Crystal & Symmetry & Case & Theory & Remark & Result & experimental value \\
\hline
Cd₃Zn₂S₃Se₂(112̄0) surface & No. 160 & t_film = 8.1 Å & PBEsol & - & surface energy σ 0.40 J m⁻² & - \\
TiMo3S8 & P-6m2 & W substituting for Mo (site 1 of 2), 1 in 12 & rVV10 & - & lattice constant a 3.251 angstrom; cell parameter along the c axis 24.62 angstrom; avg. dopant–NN distance (6 neighbors) 2.440 angstrom; volumetric strain based on volume per atom 0.039 % & - \\
LaRhGe₃ & No. 42 & V_Ge× (5-fold site), +1.2% biaxial epitaxial strain on (110) (ordered-phase indexing), 25-atom simulation cell, elemental phases as reference & r2SCAN & doubtful: it includes the strain energy of another functional's geometry & energy of formation 1.64 eV & - \\
TiAl₃O₆ & No. 146 & V_Al× (site 1 of 3), calculated in a cell of 40 atoms & r2SCAN+D3(BJ) & - & total spin moment m_s of the cell 1 μ_B; largest on-site spin moment 0.219 μ_B & - \\
TiSnSe₄ & No. 11 & freestanding sheet, 1 monolayer & r2SCAN+rVV10 & - & calculated VBM–CBM gap 0.42 eV & - \\
Li₂GeO₃(100) surface & No. 36 & t_film = 4.8 Å & HSE06@PBE & - & E_vac − E_CBM 1.82 eV & - \\
WMoO₆ & No. 6 & freestanding sheet, N = 2 layers & HSE06@PBE & doubtful & IP 8.77 eV & - \\
wurtzite CdO(112̄0) surface & - & t_film = 7.3 Å & LDA & - & E_vac − E_CBM 5.65 eV & - \\
Ge₃Si(112̄0) surface & No. 156 & H-terminated 12.0 Å slab & PBE & - & E_vac − E_CBM 3.55 eV & - \\
orthorhombic MgSiO₃ perovskite & - & V_O× (3-fold site), calculated in a cell of 40 atoms & LDA & - & calculated largest spacing between adjacent energy levels near the Fermi level 2.716 eV; calculated E_LUMO − E_HOMO 2.716 eV & undoped MgSiO3 (enstatite, Pbca): band gap 8.8 eV (300 K, normal-incidence specular reflectance) \\
Al₄P₃As(010) surface & No. 8 & t_film = 3.9 Å & rev-vdW-DF2 & - & E_vac − E_CBM 3.92 eV & - \\
K₆MnO₄ & No. 186 & V_Mn×, calculated in a cell of 44 atoms & PBEsol & - & mean radial shift ⟨Δr⟩ of the defect's first neighbours (negative if inward) 0.425 angstrom; maximum host-atom displacement 1.328 angstrom & - \\